Nb2CN (No. 166), -2.25% (0001) biaxial strain, out-of-plane dimension fixed by SevenNet-l3i5 (machine-learned potential) → energy relative to the unstrained cell 23.77 meV/atom, mean in-plane stress, positive in tension -16.05 GPa